Calculated properties

We ran DFT-r2SCAN on Mg at the (10-13)[1-210] symmetric tilt grain boundary of hcp Ru (solute at its minimum-energy site, area per solute 0.67 nm²) and found that its shortest Mg–Ru interatomic distance involving the solute is 2.76 Å, its net Bader charge of the Mg solute is 1.60 e and its Voronoi volume of the Mg solute is 15.5 Å3.